{"formula": "cubic carbon (C)", "sg": "Fd-3m", "case": "B_{C}-Be_{C} pair, charge -1, atom: B with 3 C at 1.53 Å and 1 Be at 2.02 Å, part of the defect", "xc": "HSE06 ΔSCF on r²SCAN geometries", "remark": "such values missed their lab check, which had only other elements; one k-point can split like atoms by about 0.3 eV", "B 1s XPS chemical shift vs. B on the C site (q = -1) [eV]": 1.86}
{"formula": "Mo(110) (clean surface)", "case": "B atom (in B2H5; bonded to 4 H and B) of the adsorbed product of the step B2H6 → H* + B2H5* (B2H6 dissociates at its B-H bond), adsorbate coverage of 0.89 per nm²", "xc": "r²SCAN ΔSCF on r²SCAN+rVV10 geometries", "remark": "not checked against measurements; the product may have lower forms", "B 1s CLS (reference: B bonded to 4 H and B in B2H6 gas, adsorbate-free surface WF added) [eV]": -3.60, "initial-state part of the B 1s XPS chemical shift relative to boron with 4 H and one B as bonded neighbors in B2H6 vapor (work function of the surface before adsorption added) [eV]": -0.12, "final-state term of the B 1s CLS (ref. B bound to 4 H and B in B2H6 gas, adsorbate-free surface WF added) [eV]": -3.48}
{"formula": "BN", "sg": "F-43m", "case": "Si on B's site next to Si on B's site, charge 0, atom: B with 4 N at 1.57 to 1.58 Å, 2.4 Å from the defect", "xc": "r²SCAN ΔSCF", "remark": "such values missed their lab check, which had only other elements", "binding-energy shift of the B 1s photoemission peak from its position in the defect-free material [eV]": 0.19, "initial-state term of ΔEB(B 1s) (defective minus perfect crystal) [eV]": 0.34, "final-state contribution to the B 1s core-level shift relative to the perfect crystal [eV]": -0.15}